Within PET-OMat-S (machine-learned potential), hexagonal SrBaNI (space group P6̄m2, no. 187) is found to have a volume of 30.1 Å³/atom. tetragonal V₂Rh₂ZnIn (space group P4mm, no. 99) was studied in optPBE-vdW, where its volume equals 15.8 Å³/atom. TiPdNiGa (space group F-43m) was studied in SCAN, where its volume equals 13.6 Å³/atom. Within GGA-PBEsol, Pt2SeS (space group Fmmm) (-0.75% uniaxial strain along [100]) is found to have a volume of 19.7 Å³/atom.